First-principles data

When gaseous SnBr is calculated with PBE0-D3(BJ) (remark: spin-orbit coupling is treated only roughly), the molecular dipole is 2.39 D, the HOMO energy level is -5.00 eV, the computed HOMO-LUMO separation is 1.80 eV, the ZPVE is 1.5 kJ mol⁻¹, the standard entropy S° at 298 K is 265 J/(mol K) and the harmonic frequency of the mode with the highest IR intensity is 243 cm⁻¹.